DFT results

compound  case  theory  remark  Si 2p3/2 binding energy (referenced to the vacuum level of the adsorbate-free surface, calibrated to one measured line) [eV]  ΔBE(Si 2p3/2) vs. the substrate peak [eV]
Si(100)-2×1 surface saturated with H–Si–Si–OH dimers, all oriented the same way within a row  surface Si atom (bonded to O and 2 Si, and to Br of the adsorbate; 1.5 Å below the adsorbate-free surface's top heavy atom) beside reacted Br2 (split into 2 × Br (on Si)), adsorbate coverage of 0.85 per nm²  HSE06 ΔSCF on r2SCAN+rVV10 geometries  its lab check passed, but had no case like this; the surface is metastable, as it has a lower form; other products may be lower  105.42  1.74